- NiHfF7 (P21), start: r²SCAN: spin-polarised G₀W₀@r2SCAN (with r2SCAN+U's spin-orbit coupling added) band gap by G0W0 from r2SCAN with spin-orbit coupling 2.13 eV, splitting of the conduction edge between the spins by G0W0 from r2SCAN with spin-orbit coupling 4.89 eV, margin from the conduction edge up to the lowest empty d level by G0W0 from r2SCAN with spin-orbit coupling 0.00 eV